Calculated properties

Within r2SCAN+rVV10, a (20-23) slab of Sc<sub>3</sub>S<sub>2</sub> (space group P6<sub>3</sub>mc, No. 186) is found to have a γ<sub>surf</sub> of 1.18 J/m^2. Within r2SCAN meta-GGA, a (11-21) slab of TiO (space group P-62m, No. 189) is found to have a γ<sub>surf</sub> of 2.09 J/m^2. The (001) surface of Mn3FeCo4 (space group P4/mmm) was studied in RPBE, where its ΔE<sub>ads</sub> of undissociated N<sub>2</sub> at the RPBE level equals -0.19 eV. A (121) slab of weberite-type Sm<sub>3</sub>TaO<sub>7</sub> (space group Cmcm, No. 63) was studied in r2SCAN meta-GGA, where its γ<sub>surf</sub> equals 1.30 J/m^2. Within r2SCAN meta-GGA, Ga<sub>4</sub>Sb<sub>3</sub>N (space group P-43m, No. 215) is found to have a mean atomic volume of 23.5 Å^3/atom. InB<sub>3</sub>O<sub>6</sub> (space group Ibam, No. 72) was studied in r2SCAN meta-GGA, where its calculated E<sub>g</sub> (direct) equals 3.49 eV. Within r2SCAN meta-GGA, PuInBi2 (space group P4/mmm) is found to have a mean atomic volume of 28.3 Å^3/atom. YMnGa (space group Pnma, No. 62) was studied in r2SCAN meta-GGA, where its magnetic moment equals 0.00 Bohr magnetons per atom.